Simulation summary

| Compound | Symmetry | Theory | E$_{mix}$ (ref. HgAl$_{2}$Te$_{4}$ and HgIn$_{2}$Te$_{4}$, both I$\bar{4}$) [meV per atom] |
|---|---|---|---|
| HgAlInTe$_{4}$ | C2 | MACE-MPA-0+D3(BJ) (machine-learned potential) | -6.947 |